a free-standing (111) film of 6 cation layers cut from cubic (fluorite, Fm-3m) CeO2, 1×2 cell, bare, doped with 1 Zr for Ce per 102 Å² cell, dopants in the outermost cation layer / PBEsol on r²SCAN+rVV10 geometries (remark: the same calculation in r2SCAN+rVV10 missed its lab check) / segregation energy from the film's middle (negative if favorable) 0.162 eV per Zr
substrate-free TiO₂ film (tetragonal rutile, P42/mnm) with (110) orientation and 6 layers of cations, 2×1 cell, bare, 1 Zr_Ti per 38 Å² cell, dopants in the outermost cation layer / one-shot HSE06 on r²SCAN+rVV10 orbitals and geometries (remark: the same calculation in r2SCAN+rVV10 missed its lab check) / segregation energy from the film's middle (negative if favorable) 0.100 eV per Zr